Computed values

With r²SCAN, we obtain for Mg₄SiS₆ (space group Cc) an effective electron mass along c* of 0.39 m_0, an electron m* (∥ a) of 0.40 m_0 and an electron m* (∥ b) of 0.45 m_0.

Calculations on LaNiAsO (space group P4/nmm) with r²SCAN yield a free-carrier plasma energy without interband screening of 3.82 eV, a lowest principal unscreened plasma frequency of 0.36 eV, a lowest plasmon excitation energy of 1.30 eV, an extent of the optically clear region above the plasmon energy of 0.00 eV, a solar absorptance αs (opaque) of 61 % and a VLT (10 nm film) of 50 %.

With r²SCAN, we obtain for La₂YbRhO₆ (space group P2₁/c) a lanthanum electric field gradient (Vzz) of -12.5 ×10²¹ V/m², an EFG asymmetry (La) of 0.24, a La quadrupolar coupling magnitude of 62.5 MHz, a highest zero-field quadrupole resonance frequency of the La nuclei of 13.3 MHz, a rhodium electric field gradient (Vzz) of 2.07 ×10²¹ V/m² and an EFG asymmetry (Rh) of 1.

With r²SCAN+rVV10, we obtain for RbAuI₂Cl₂ (space group P2₁/c) a rubidium electric field gradient (Vzz) of -3.20 ×10²¹ V/m², an EFG asymmetry (Rb) of 0.33, a Rb quadrupolar coupling magnitude of 10.3 MHz, a highest zero-field quadrupole resonance frequency of the Rb nuclei of 5.26 MHz, an iodine electric field gradient (Vzz) of 84.9 ×10²¹ V/m² and an EFG asymmetry (I) of 0.12.

With r²SCAN, we obtain for La₃Rh₃Te₄ (space group I-43d) a CIE 1976 lightness of 68, a CIELAB a* of 7, a b* of 2 and a C* of 7.

With r²SCAN, we obtain for TiTa₃C₄ (space group Pm-3m) a titanium electric field gradient (Vzz) of 0.00 ×10²¹ V/m², a tantalum electric field gradient (Vzz) of 1.97 ×10²¹ V/m², an EFG asymmetry (Ta) of 0.00, a Ta quadrupolar coupling magnitude of 151 MHz and a highest zero-field quadrupole resonance frequency of the Ta nuclei of 32.4 MHz.

With r²SCAN, we obtain for CaP3 (space group P-1) a C24 of -20.4 GPa, a C25 of 10.1 GPa, a C26 of 3.1 GPa, a C34 of 13.5 GPa, a C35 of 0.3 GPa and a C36 of -7.3 GPa.

Calculations on Cs₂RbHgH₅ (space group I4/mcm) with r²SCAN yield an electron effective mass of 0.52 m_0.